Calculated properties

When the reaction O-Zr(NEtMe)3* + H2O → O-Zr(NEtMe)2(OH)* + HNEtMe (co-reactant's ligand exchange; following O-H* + Zr(NEtMe)4 → O-Zr(NEtMe)3* + HNEtMe; the grafted Zr is bonded to one O and one OH of the surface) on hydroxylated hexagonal La$_2$O$_3$(0001) (10.0 OH nm⁻²) (1.20 nm² cell) is calculated with r2SCAN+rVV10 (remark: the saddle covers only a later part of the step), the Bader partial charge of the reacting zirconium atom at the transition state is 2.57 e and the Bader partial charge of the reacting nitrogen atom at the transition state is -1.23 e.
We ran r2SCAN+rVV10 on the ligand transfer F* + AlH(CH3)2 → H* + AlF(CH3)2, which hands H to a top Zr atom (originally bonded to 5 F and 3 O) on fluorine-terminated m-ZrO$_2$($\bar{1}$11) with a F surface density of 18.0 nm⁻² (1.33 nm² cell) (remark: the saddle may be that of another motion; the starting site has a lower form; the surface is metastable, as it has a lower form) and found that its atomic charge of the reacting Zr atom at the transition state from Bader analysis is 2.72 e, its atomic charge of the reacting F atom at the transition state from Bader analysis is -0.86 e, its atomic charge of the reacting Al atom at the transition state from Bader analysis is 2.40 e and its atomic charge of the reacting H atom at the transition state from Bader analysis is -0.51 e.
We ran r2SCAN+rVV10 on the ligand transfer F* + HCOOH → HCOO* + HF, which hands HCOO to a top Zr atom (originally bonded to 6 F) on β-ZrF4(-111) (1.80 nm² cell) (remark: the saddle may be that of another motion) and found that its atomic charge of the reacting Zr atom at the transition state from Bader analysis is 2.87 e, its atomic charge of the reacting F atom at the transition state from Bader analysis is -0.74 e and its atomic charge of the reacting H atom at the transition state from Bader analysis is 0.75 e.